Simulation summary

r2SCAN+rVV10 run on CF2 on hydroxylated wz-ZnO(0001) with 5.6 nm⁻² bridging OH, 0.92 intact molecules per nm² (remark: the slab has an unscreened polarization field; at best metastable, as a reacted form is lower in r2SCAN+rVV10; a bond of the surface opens) finished: shortest adsorbate–surface F–Zn distance = 2.18 angstrom, shortest adsorbate–surface C–Zn distance = 1.97 angstrom, shortest adsorbate–surface C–O distance = 1.33 angstrom, largest-magnitude change in C-F bond length on adsorption (signed) = 0.175 angstrom